Formula & Space group & Functional & Mean Bader charge on bismuth atoms [e] & Mean Bader charge on oxygen atoms [e] & Mean Bader charge on sulfur atoms [e] & Mean Bader charge on fluorine atoms [e] \\
\hline
Bi$_{2}$OSF$_{2}$ & No. 26 & r2SCAN+rVV10 & 1.86 & -1.23 & -0.90 & -0.80 \\